Calculated properties

Q: What does DFT-r2SCAN give for the manganese-containing Σ = 7 (321)[-111] symmetrical tilt boundary in face-centred cubic Cu (substitutional (Cu replaced), solute loading 1.05 atoms per nm²)?
A: The minimum Mn-Cu distance is 2.53 Å, the Bader charge of the Mn solute is 0.80 e, the normal expansion relative to the clean grain boundary is 0.03 Å and the magnetic moment of the Mn impurity is 4.12 Bohr magnetons.